Q: What does r2SCAN+U give for K2CrRhF6 in Fm-3m?
A: The calculated minimum direct band gap is 2.11 eV.